Computed values

At the r2SCAN level, CuRu4Mo (I422) shows a volume of 14 Å³/atom.